r2SCAN+rVV10 gives melt-quenched amorphous Si₄₂Ge₂₇Se₂₆Te₅ (remark: a learned potential made the glass; its conductivities tend to be high) a Cahill–Pohl κ_min at 300 K of 0.57 W/(m·K), a glass-limit thermal conductivity from Cahill's formula for T ≫ ΘD of 0.60 W/(m·K), a longitudinal sound velocity vl of 4.20 km s⁻¹ and a transverse sound velocity of 2.43 km s⁻¹.
r2SCAN+rVV10 predicts that melt-quenched amorphous 62.4In₂O₃-29.1WO₃-8.5Al₂O₃ (mol%) (remark: a learned potential made the glass) has a Cahill–Pohl κ_min at 300 K of 0.84 W/(m·K), a glass-limit thermal conductivity from Cahill's formula for T ≫ ΘD of 0.92 W/(m·K), a longitudinal sound velocity vl of 4.56 km s⁻¹ and a transverse sound velocity of 2.34 km s⁻¹.
r2SCAN+rVV10 predicts that melt-quenched amorphous 59.9HfO₂-27.1SiO₂-13Al₂O₃ (mol%) (remark: a learned potential made the glass) has a Cahill–Pohl κ_min at 300 K of 0.96 W/(m·K), a glass-limit thermal conductivity from Cahill's formula for T ≫ ΘD of 1.1 W/(m·K), a longitudinal sound velocity vl of 4.99 km s⁻¹ and a transverse sound velocity of 2.69 km s⁻¹.
r2SCAN+rVV10 gives amorphous Zn76Ga24 oxide (remark: a learned potential made the glass) a Cahill–Pohl κ_min at 300 K of 0.94 W/(m·K), a glass-limit thermal conductivity from Cahill's formula for T ≫ ΘD of 1.1 W/(m·K), a longitudinal sound velocity vl of 5.06 km s⁻¹ and a transverse sound velocity of 2.53 km s⁻¹.
r2SCAN+rVV10 predicts that amorphous Ge33Se59Te8 (remark: a learned potential made the glass; its conductivities tend to be high) has a Cahill–Pohl κ_min at 300 K of 0.25 W/(m·K), a glass-limit thermal conductivity from Cahill's formula for T ≫ ΘD of 0.26 W/(m·K), a longitudinal sound velocity vl of 2.17 km s⁻¹ and a transverse sound velocity of 1.20 km s⁻¹.
r2SCAN+rVV10 predicts that melt-quenched amorphous 74ZrO₂-26SiO₂ (mol%) (remark: a learned potential made the glass) has a Cahill–Pohl κ_min at 300 K of 1.0 W/(m·K), a glass-limit thermal conductivity from Cahill's formula for T ≫ ΘD of 1.2 W/(m·K), a longitudinal sound velocity vl of 5.57 km s⁻¹ and a transverse sound velocity of 2.96 km s⁻¹.
r2SCAN+rVV10 gives melt-quenched amorphous Ge₃₄As₃₂Te₃₄ (remark: a learned potential made the glass; its conductivities tend to be high) a Cahill–Pohl κ_min at 300 K of 0.32 W/(m·K), a glass-limit thermal conductivity from Cahill's formula for T ≫ ΘD of 0.32 W/(m·K), a longitudinal sound velocity vl of 2.62 km s⁻¹ and a transverse sound velocity of 1.45 km s⁻¹.
r2SCAN+rVV10 predicts that melt-quenched amorphous 55GeO₂-45SiO₂ (mol%) (remark: a learned potential made the glass; the cells have voids) has a Cahill–Pohl κ_min at 300 K of 0.80 W/(m·K), a glass-limit thermal conductivity from Cahill's formula for T ≫ ΘD of 0.87 W/(m·K), a longitudinal sound velocity vl of 4.49 km s⁻¹ and a transverse sound velocity of 2.70 km s⁻¹.